First-principles data

## BaH2Cu3V2O10 (space group C2/m), S substituting for O (site 1 of 4), 1 in 20
DFT-HSE06 results
remark: not the ground state; doubtful
calculated maximum gap around the Fermi energy: 2.225 eV
calculated E_LUMO − E_HOMO: 2.225 eV
total spin magnetic moment of the cell: 2 Bohr magnetons
highest spin magnetic moment among all atomic sites: 0.735 Bohr magnetons

## Ga₇P₆As (space group R3), neutral gallium monovacancy (V_Ga) (site 1 of 3), 28 atoms/cell
DD-r2SCANH results
calculated maximum gap around the Fermi energy: 1.421 eV
calculated E_LUMO − E_HOMO: 0.403 eV
total spin magnetic moment of the cell: 3 Bohr magnetons
highest spin magnetic moment among all atomic sites: 0.376 Bohr magnetons

## Ra2ZrO4 (space group I4/mmm)
DFT-HSE06 results
calculated maximum gap around the Fermi energy: 4.538 eV
calculated E_LUMO − E_HOMO: 4.538 eV

## gamma-Mg₂GeO₄, tellurium incorporated on the magnesium sublattice (Te_Mg), 1 out of 16
DFT-HSE06 results
calculated maximum gap around the Fermi energy: 2.425 eV
calculated E_LUMO − E_HOMO: 1.861 eV
experimental value: Mg2GeO4 (spinel, Fd-3m): optical gap = 5.1 eV (film, spectroscopic ellipsometry)

## Ge2Sb4Se3Te5 (space group Cm)
DFT-HSE06 results
calculated maximum gap around the Fermi energy: 0.325 eV
calculated E_LUMO − E_HOMO: 0.325 eV

## H₂MnP₂O₇ (space group C2/c), silicon incorporated on the phosphorus sublattice (Si_P), 1 out of 8
DD-r2SCANH results
remark: doubtful
calculated maximum gap around the Fermi energy: 3.554 eV

## CaPdO₃ (space group Cmcm), neutral palladium-on-calcium antisite (Pd_Ca), 30 atoms/cell
DFT-HSE06 results
calculated maximum gap around the Fermi energy: 1.732 eV
calculated E_LUMO − E_HOMO: 1.732 eV
total spin magnetic moment of the cell: 2 Bohr magnetons
highest spin magnetic moment among all atomic sites: 1.290 Bohr magnetons

## InAl₅P₄As₂ (space group Pm)
DFT (LDA) results
calculated maximum gap around the Fermi energy: 1.327 eV
calculated E_LUMO − E_HOMO: 1.327 eV

## LiH₂SeI (space group Pmma), neutral interstitial lithium (Liᵢ), 40 atoms/cell
DFT-r2SCAN results
calculated maximum gap around the Fermi energy: 2.517 eV
calculated E_LUMO − E_HOMO: 0.747 eV

## KBaCoH6 (space group F-43m), Rb substituting for K, 1 in 8
DFT-HSE06 results
calculated maximum gap around the Fermi energy: 4.279 eV
calculated E_LUMO − E_HOMO: 4.279 eV

## SrZrTeO₆ (space group P312), hafnium incorporated on the zirconium sublattice (Hf_Zr), 1 out of 6
DFT-HSE06 results
calculated maximum gap around the Fermi energy: 4.529 eV
calculated E_LUMO − E_HOMO: 4.529 eV

## Mg7ZnO8 (space group P4/mmm), neutral O vacancy (site 3 of 4), 32-atom cell
DFT-HSE06 results
calculated maximum gap around the Fermi energy: 2.717 eV
calculated E_LUMO − E_HOMO: 2.717 eV

## gamma-Ba₄Ta₂O₉ (space group P6₃/m)
GW (G0W0 from r2SCAN) results
calculated maximum gap around the Fermi energy: 5.548 eV
calculated E_LUMO − E_HOMO: 5.548 eV

## Ga3AlP2As2 (space group Amm2)
RS-DDH results
calculated maximum gap around the Fermi energy: 1.845 eV
calculated E_LUMO − E_HOMO: 1.845 eV

## Mg₃BN₃ (space group P4/mmm), cadmium incorporated on the boron sublattice (Cd_B), 1 out of 4
DFT-HSE06 results
calculated maximum gap around the Fermi energy: 1.549 eV
calculated E_LUMO − E_HOMO: 0.000 eV
total spin magnetic moment of the cell: 1 Bohr magnetons
highest spin magnetic moment among all atomic sites: 0.210 Bohr magnetons

## NbSe₂Br₂ (space group C2/m), phosphorus incorporated on the selenium sublattice (P_Se) (site 1 of 2), 1 out of 20
HSE06+D3(BJ) results
calculated maximum gap around the Fermi energy: 1.193 eV
calculated E_LUMO − E_HOMO: 1.193 eV
total spin magnetic moment of the cell: 1 Bohr magnetons
highest spin magnetic moment among all atomic sites: 0.380 Bohr magnetons

## LaMnF₅ (space group C2/c), neutral fluorine monovacancy (V_F) (next to 1 La and 1 Mn), 28 atoms/cell
DFT-r2SCAN results
remark: not the ground state
calculated maximum gap around the Fermi energy: 1.605 eV
calculated E_LUMO − E_HOMO: 0.927 eV

## SrHI (space group P4/nmm), Br substituting for I, 25% Br
HSE03+SOC results
calculated maximum gap around the Fermi energy: 4.120 eV
calculated E_LUMO − E_HOMO: 4.120 eV

## CuAuF₅ (space group C2/c)
r2SCAN+D3(BJ) results
calculated maximum gap around the Fermi energy: 1.543 eV
calculated E_LUMO − E_HOMO: 1.543 eV

## Ga5AlP3Sb3 (space group Pmm2), neutral Ga vacancy (site 4 of 5), 24-atom cell
DFT-HSE06 results
remark: doubtful
calculated maximum gap around the Fermi energy: 0.816 eV
total spin magnetic moment of the cell: 0.500 Bohr magnetons
highest spin magnetic moment among all atomic sites: 0.081 Bohr magnetons

## In2Al3P5 (space group Cm)
r2SCAN+D4 results
calculated maximum gap around the Fermi energy: 1.858 eV
calculated E_LUMO − E_HOMO: 1.858 eV

## Sc₂GaAl₂N₅ (space group Imm2), neutral aluminum-on-scandium antisite (Al_Sc) (site 1 of 2), 50 atoms/cell
HISS results
calculated maximum gap around the Fermi energy: 4.294 eV
calculated E_LUMO − E_HOMO: 4.294 eV

## NaMgCuF₆ (space group P312)
DFT-PBEsol results
calculated maximum gap around the Fermi energy: 4.894 eV
calculated E_LUMO − E_HOMO: 1.131 eV

## Sr₃NiPbO₆ (space group R3̄c), fluorine incorporated on the oxygen sublattice (F_O), 1 out of 24
HSEsol results
calculated maximum gap around the Fermi energy: 1.105 eV
calculated E_LUMO − E_HOMO: 0.742 eV
total spin magnetic moment of the cell: 9 Bohr magnetons
highest spin magnetic moment among all atomic sites: 1.693 Bohr magnetons